Task: estimate the WC result for CuSiBiS [R3m, No. 160] (remark: doubtful: it includes the strain energy of another functional's geometry).
Answer: E<sub>form</sub> -0.04 eV/atom

Q: What does DFT-HSE06 give for BaBi2S3O3 [Cm]?
A: The atomic volume is 21.9 Å³ per atom.

Q: What does DFT-HSE06 give for indium aluminum arsenide (InAl<sub>2</sub>As<sub>3</sub>) [P3m1, No. 156]?
A: The theoretical band gap is 1.67 eV.

Q: What does r²SCAN+rVV10 give for Pb<sub>5</sub>SnS<sub>5</sub>Te [P3m1, No. 156]?
A: The E<sub>form</sub> is -0.58 eV/atom.

Q: What does rev-vdW-DF2 give for the Sc-Ru-Sn compound Sc<sub>2</sub>Ru<sub>3</sub>Sn [P-3m1, No. 164]?
A: The average DOS within approximately ±0.2 eV of the Fermi level is 0.764 states/eV per atom.

Q: What does DFT-HSE06 give for Ga<sub>3</sub>PAs<sub>2</sub> [P3m1, No. 156] (+1.5% strain along the [0001] axis, no transverse cell relaxation)?
A: The theoretical direct band gap is 1.565 eV.

Q: What does DFT-PBEsol give for LiNbIrIn [F-43m]?
A: The theoretical band gap is 0.49 eV.

Task: estimate the N12 result for TiSTe [P3m1, No. 156].
Answer: average DOS within approximately ±0.2 eV of the Fermi level 0.542 states/eV per atom